First-principles data

## vacancy-ordered double perovskite rubidium hexabromoplatinate, H_{i} defect
the study of a defect (r²SCAN+rVV10, against HSE06's band edges, with one trapped carrier's self-interaction removed) results
defect's formation energy in mid-gap, under the growth that favours it: 1.31 eV

## Na2GeS3 [C2/m]
r²SCAN results
density: 3.05 g/cm³
cohesive energy: 3.33 eV/atom
expt.: Na2GeS3 (monoclinic, P21/c): density 2.51 g/cm³